First-principles data

## FeHfSr2O6 [Fm-3m, #225]
HSE06 results
largest spin moment on one atom: 1.787 μB

## Hf3TiO8 [P-4m2]
WC results
remark: doubtful
hole mass (harmonic mean over directions): 1.120 m_e